Calculated properties

NaBiZrTiO6 in Cm, no. 8 by LAK (remark: doubtful: it includes the strain energy of another functional's geometry) => mixing energy relative to NaBiTi2O6 and NaBiZr2O6 in the C2/m structure 4.466 meV atom⁻¹